DFT results

LAK on r2SCAN geometries gives nitrogen-doped 4H-SiC (P6_3mc) with [N_Si] = 3.8×10²⁰ cm⁻³ (0.781% of that sublattice) (charge-neutral periodic doping, quasicubic site bonded to 4 carbon atoms, cell fixed to the undoped r2SCAN lattice, dopant site symmetry m, no spin-orbit interaction) (remark: not checked against measurements; another form is close in energy, and other methods may prefer it) a net magnetic moment per dopant of 1 μB, a local magnetization on N of 0.23 μB and a magnetic moment μ$_{NN}$ on the neighbors of N of 0.28 μB.
r2SCAN+rVV10 gives initially bare Si0.5Ge0.5(100), with buckled dimers (p(2×2)), after adsorbing 13.1 Br per nm² (1.23 nm² cell) (remark: a rebuilt layer, which a real surface needn't reach; one random arrangement of the alloy) a mean q$_{Bader}$(Si) before modification, lifted surface Si bonded to 3 added Br atoms of 0.03 e, an average Bader charge after modification on lifted surface Si bonded to 3 added Br of 2.10 e, an average length of the intact Si–Ge back bonds before surface modification (lifted surface Si bonded to 3 added Br) of 2.449 angstrom and a final mean length of the Si–Ge back bonds that survive modification, for surface Si lifted and bonded to 3 added Br of 2.467 angstrom.
hybrid DFT (HSE06) gives an N vacancy near the interface of HfO2 on GaN(0001) (0.9 Å into the GaN from interface 2, the N face, (000-1), of GaN against HfO2, at a site bonded to 3 Ga + 1 Hf) (remark: one site in one model; the defect moves or rebonds away from this site) a net spin moment of the cell at charge +2 of 1 μB, a minimum cross-vacancy Ga-Hf distance, q = +2 of 3.24 angstrom and a Hirshfeld spin on the main spin-bearing atom, Hf, q = +2 of 0.37 μB.
r2SCAN ΔSCF on r2SCAN+rVV10 geometries gives a surface Ti atom (bonded to 8 Si, and to N of the adsorbate; 0.1 Å above the adsorbate-free surface's top heavy atom) beside reacted HfCp(NMe2)3 (split into C6H18HfN3 (on Si and Ti) and C5H5 (on Ti)) on bare C54-phase TiSi$_2$(001) (adsorbed at an areal density of 0.64/nm²) (remark: its lab check passed, but had no case like this; the thin slab distorts; the surface is metastable, as it has a lower form; other products may be lower) a Ti 2p3/2 core-level shift with respect to the substrate line of 0.61 eV, an initial-state contribution to the Ti 2p3/2 core-level shift relative to the substrate peak of 0.89 eV and a Ti 2p3/2 final-state shift vs. the substrate line of -0.28 eV.
r2SCAN with HSE06 band edges gives $\mathrm{Re_{Y}}$ in rhombohedral yttrium oxyfluoride in R-3m (remark: spin-orbit coupling matters here, and is left out; less sure for a partly filled d or f shell; an unsure finite-size correction; the carriers may be the host's own; a charge may not be stable; the host's gap may be too narrow) a (+4/+3) thermodynamic transition level above the valence band edge of 0.99 eV and a (+4/+3) thermodynamic transition level below the conduction band edge of 5.65 eV.
r2SCAN+rVV10 predicts that one N2 molecule in amorphous Ga2O3 (at one cell's lowest site, centred 2.36 Å from the nearest atom of the undisturbed glass, closest contact N to O 2.37 Å, at rest) (remark: a learned potential made the glass) has a highest harmonic eigenfrequency of the guest with the glass immobilised of 2460 cm-1, a harmonic wavenumber ν̃ of the 2nd highest guest mode in a rigid glass matrix of 330 cm-1, an ω$_{harm}$ of the guest (3rd highest mode, fixed host) of 260 cm-1, a harmonic wavenumber ν̃ of the 4th highest guest mode in a rigid glass matrix of 220 cm-1, a harmonic wavenumber ν̃ of the 5th highest guest mode in a rigid glass matrix of 180 cm-1 and a harmonic wavenumber ν̃ of the 6th highest guest mode in a rigid glass matrix of 130 cm-1.
rev-vdW-DF2 predicts that the band of the symmetric C-H stretch of CH3 bonded to O (3 modes per cell) at the reacting site before the step O-Hf(OMe)3* + H2S → O-Hf(OMe)2(SH)* + MeOH (earlier: Hf(OMe)4 monomer binds at O-H and loses OMe as MeOH) on α-cristobalite SiO$_2$(101) slab bearing 4.9 single silanols (≡Si-OH) per square nanometer of surface (1.6 nm² surface cell) has an average bond length for the stretching mode of 1.104 angstrom.
hybrid DFT (HSE06) gives the $\mathrm{Ga_{Hf}}$-$\mathrm{V_{O}}$ associate in HfZrO$_4$ (HZO) in Pc (O position, neighbour shell 2 Hf + 1 Zr averaging 2.11 Å, spin moment 1 μB at q = +2, 0 μB at q = +1) (remark: the host also self-traps holes; such barriers missed their lab check, and real ones can be far lower) a classical barrier for hole capture at charge state +1 (configuration-coordinate diagram) of 0.12 eV.
PBEsol on r2SCAN geometries gives one impact of a neutral 50 eV Ar atom on two-dimensional MoS$_2$ monolayer (snapshot at maximum force on the projectile, 75° off normal, 0 K slab, initial line of flight 1.74 and 1.81 Å from two outermost-layer S atoms) (remark: not checked against measurements; one trajectory, not a mean) a system potential energy measured from that of the unperturbed target and the free projectile of 3.66 eV.
hybrid DFT (HSE06) gives Al on Zr's site next to La on Zr's site in monoclinic ZrO2 in P21/c (charge -1, spin 1/2, about C1 symmetry, nucleus: O with 1 O at 2.12 Å and 3 Zr at 2.13 to 2.17 Å, 2.12 Å from the atom with the most spin) (remark: this charge is never the stable one) an isotropic ¹⁷O hyperfine constant A$_{iso}$ of -74.0 MHz, a ¹⁷O anisotropic HFCC A$_{aniso}$ (A∥ = A$_{iso}$ + 2A_aniso) of -77.0 MHz, a ¹⁷O quadrupolar coupling constant C$_Q$ of -6.47 MHz, an asymmetry parameter η of 0.21, a local spin population from Voronoi analysis of 0.468 electrons and a N$_s$↑ − N$_s$↓ in the atom's PAW sphere of 0.012 electrons.
DFT (r2SCAN) predicts that the bound C–vacancy pair, with the vacancy on the W site, in WN (tungsten mononitride) in Pm-3m (carbon with 5 W in its first coordination shell) has a net Bader charge of carbon of -1.37 e and a Bader atomic volume of carbon of 10.1 Å3.
harmonic transition-state theory on optB88-vdW//rev-vdW-DF2 gives the reaction CoCp2* → Co(cyclo[CCHCHCHCH])(Cp)* + H* on Co/Si-terminated CoSi(100) precovered with 1.9 (Cp) per nm² (supercell area of 1.56 nm²) (remark: the same calculation in rev-vdW-DF2 missed its lab check on clean surfaces' barriers; may be too fast, as any rise to the separated fragments isn't counted) a log10 of the forward rate coefficient in s⁻¹ at 200 °C of 10.7, a log10 of the forward rate coefficient in s⁻¹ at 300 °C of 11.0 and a log10 of the forward rate coefficient in s⁻¹ at 400 °C of 11.2.
HSE06 on r2SCAN geometries gives an O atom (bonded to 4 Zn; 3.19 Å from the defect) at an O vacancy holding one H (charge +1; as H on metal; the missing O was bonded to 1 In and 2 Zn; nearest metals Zn at 1.7 Å, Zn at 1.9 Å, In at 2.2 Å, Zn at 3.3 Å and Zn at 3.5 Å) in amorphous ternary oxide containing indium and zinc in a mole ratio of 1 to 1 (remark: such values missed their lab check; a learned potential made the glass) a ¹⁷O C_Q of -2.47 MHz.
hybrid DFT (HSE06) predicts that the $\mathrm{Be_{C}}$-$\mathrm{N_{C}}$ associate in cubic diamond (carbon) (lowest-energy structure taken separately for each charge) has a relaxation volume (charge state -1, electron reservoir at the VBM) of 3.0 Å3, a relaxation volume of the defect with charge -1, electron chemical potential at the CBM of 2.1 Å3, a strain derivative of the defect formation energy, dE_f/dε, for biaxial tension in the (001) plane, q = -1, E$_F$ at the VBM of -153 meV/%, a minimum ∂E$_{form}$/∂ε over orientations, uniaxial tension along [110] with lateral relaxation, charge state -1, Fermi level at E$_v$ of -80 meV/% and a formation energy change per unit tensile strain under [110] uniaxial stress, highest value over orientations, q = -1, E$_F$ at the valence band maximum of -71 meV/%.
DFT (r2SCAN) gives near-interface O interstitial in SiO$_2$/Si(001) (7.0 Å into the Si from interface 1, bonded to 2 Si at charge 0) (remark: one site in one model; shallow levels aren't counted) a most stable charge state over the full Si bandgap of 0.00 e.
RPBE at r2SCAN's lattice gives C on Si's site next to F on C's site in 4H-SiC in P63mc (4H polytype, charge +2, Cs symmetry, local vibrational mode: the 2nd highest of 3, mostly of atoms other than the defect's C and F, in a phonon gap) (remark: its lab check passed, but had no case like this) a harmonic frequency of 682 cm-1.
hybrid DFT (HSE06) predicts that substitutional Ga on the Si site near the interface of SiO$_2$ on the polar faces of GaN (SiO$_2$/GaN interface #2 (N-polar, (000-1)), 5.7 Å on the amorphous SiO$_2$ side, bonded to 4 O) (remark: one site in one model) has a net spin moment of the cell at charge 0 of 1 μB, a Ga–O bond length, the shortest bond of the Ga atom, in charge state 0 of 1.768 angstrom, an IAO partial charge on Ga (charge state 0) of 1.26 e and a Hirshfeld spin on the main spin-bearing atom, O, q = 0 of 0.77 μB.
rev-vdW-DF2 predicts that the reaction Ru(acac)2(CO)2* → Ru(acac)2(CO)* + CO* on Al-terminated RuAl(100) precovered with 1.9 acac per nm² (1.61 nm² cell, acac: acetylacetonate) (remark: this method missed its lab check on clean surfaces' barriers; an adsorbed state may be short-lived) has a reaction barrier measured from the adsorbed reactant of 1.23 eV.
r2SCAN on r2SCAN+rVV10 geometries gives a Br atom (bonded to Ti) of intact adsorbed TiBr4 on bare α-Al2O3(0001) (coverage 0.73 per nm²) (remark: partly dissociated, with a bond stretched by over 18%) an initial-state Bader charge of Br (no core hole) of -0.47 e, a Br Bader charge (core-hole state, incl. hole charge) of 0.08 e and a Bader electrons gained by the adsorbate upon core-hole creation (overestimates the charge transfer) of 0.27.
DFT (r2SCAN) predicts that Mn on Ge's site at the perfect screw dislocation in Ge in Fd-3m (Burgers vector 1/2⟨110⟩, line along ⟨110⟩, core structure: glide set, reconstructed with a double period, one defect per 16.1 Å of line) (remark: this method missed its lab check in Si; the clean dislocation would itself be charged) has a binding energy to the dislocation, positive if they attract, Fermi level 48% of the way up the gap, charge -1 at the core and -2 in the bulk of 1.14 eV.
HSE06-D3(BJ)//r2SCAN+rVV10 predicts that the etch step (*N)2(*NH)Si(NH2) + HF(g) + NH3(g) → (*N)2SiF(NH2)···*NH2 + NH3(g) (HF adding across the Si-N back bond (to *NH), with NH3 as the proton's relay) on β-Si$_3$N$_4$(0001) with a NH$_2$ coverage of 6.0 nm⁻² and a NH coverage of 6.0 nm⁻² (1.50 nm² supercell) (remark: r2SCAN+rVV10 missed its lab check on barriers; a lower path may exist) has a transition-state energy relative to the separated reactants of 0.42 eV.
PBEsol on r2SCAN geometries gives interstitial H (3.6 Å into the electrode from the electrode's outer plane; nearest its centre are H at 0.0 Å, N at 1.0 Å and Ti at 1.9 Å) in a stack of metal-insulator-metal stack (amorphous Al$_2$O$_3$, TiN(001) electrodes) (remark: atoms' shifts narrowly missed their lab check; one small model of the interface; the stack has a lower, rebuilt form) a N 1s ΔBE due to the defect (initial state, single atom, r = 1.0 Å from the defect centre) of 0.44 eV, a defect-induced initial-state Ti 2p binding-energy shift averaged over 2 atoms 1.9 Å from the defect center (lower-valued of 2 site types at that distance) of -0.15 eV, a defect-induced Ti 2p BE shift without final-state effects (one atom 1.9 Å from the defect center, higher signed value of the 2 site types there) of -0.10 eV, an initial-state ΔBE(N 1s) due to the defect (avg. of 2 atoms, 2.2 Å from defect center) of 0.04 eV, a N 1s ΔBE due to the defect (initial state, single atom, r = 2.3 Å from the defect centre) of 0.06 eV and a Ti 2p ΔBE due to the defect (initial state, single atom, r = 2.6 Å from the defect centre) of 0.09 eV.
rev-vdW-DF2 on r2SCAN+rVV10 geometries gives the reaction Hf-O + H2 → Hf-H + H-O of one molecule with one Hf-O bond in a-La$_2$Hf$_2$O$_7$ (one scissile bond (1.98 Å, chosen for a low TS), attacked Hf center bound to 6 O, leaving-group O to 1 Hf and 2 La at 106° and 128° to the scissile bond) (remark: barely checked against measurements; a learned potential made the glass; other bonds change too; probably about 0.2 eV too low, to judge by coupled cluster on molecules; the search is unsure in glasses with a metal; the attacked bond doesn't fully break; the energy may include a settling of the glass) a transition state energy E$_{TS}$ (referenced to the free gas and pristine glass) of 1.04 eV.
r2SCAN+rVV10//rev-vdW-DF2 gives the loss of one H atom from adsorbed CH$_2$CHCO to the Ni(111) surface, leaving CHCHCO* and H* (remark: the same calculation in rev-vdW-DF2 missed its lab check) a reaction barrier measured from the adsorbed reactant of 0.43 eV.